Calculated properties

1. Mg4Se3S (R3m), element: Mg: DFT-PBEsol (remark: with PBEsol standing in) largest span of ²⁵Mg's shielding 2 ppm